Computed values

With LDA, we obtain for a Sb atom occupying a Si lattice site (Sb_{Si}) (next to 4 Al, 2 In and 3 Mg) in MgInAl2Si2 in Pmn21 (1-in-8 replacement) a density of electronic states g(E) within roughly 0.4 eV on either side of the Fermi level of 0.344 states/eV per atom.

With PBE, we obtain for a sheet of TiSnS4 in C2/m (1 layer) (remark: doubtful) a vacuum work function of 6.30 eV.

With PBEsol, we obtain for actinium nitride in P63mc a density of electronic states g(E) within roughly 0.4 eV on either side of the Fermi level of 0.109 states/eV per atom.

With PBEsol, we obtain for CaAlAs in P3m1 a unit-cell edge length a of 3.961 Å, a unit-cell edge length c of 5.282 Å, a calculated density of 3.285 g cm⁻³, an average distance from each atom to its closest neighbor of 2.676 Å and a min. internuclear distance of 2.540 Å.